Calculated properties

LDA run on boron nitride (P63/mmc, #194), optimized from the NiAs prototype (remark: doubtful: it includes the strain energy of another functional's geometry) finished: energy relative to the Fmm2 structure = 1675 meV/atom